Calculated properties

When the (102) surface of stannite Cu2HgSiTe4 [I-42m] is calculated with r2SCAN+rVV10, the adsorption energy of H2O by the try's functional is -0.55 eV. We ran DFT (r2SCAN) on the (001) face of tetragonal Zr3GeO8 [I-42m] and found that its adsorption energy of H2O by the try's functional is -1.18 eV.